At the HSE level, a pair made of a fluorine-on-oxygen substitution and a missing aluminum atom in rhombohedral perovskite lanthanum aluminate (remark: the host may rearrange around F_O–v_Al(+2); the host may rearrange around v_Al(+2); a lower state of v_Al(+2) may be missing; a level of F_O–v_Al may be missing) shows a binding energy (positive if they attract) (Fermi level at the valence band's top) of 0.24 eV.